Simulation summary

CuIn₂AsTe₂ [I4̄m2] by r2SCAN+rVV10 => volume 29 Å³ per atom
NaCu₃S₂ [P3̄m1] by r2SCAN+rVV10 => magnetic moment 0.0 μB per atom
CrV₂O₄ [Imma] by r2SCAN+U => shear modulus 63 GPa, Young's modulus 170 GPa
Sn₃As₂ [R3̄m] by vdW-DF3-opt2 => magnetic moment 0.0 μB per atom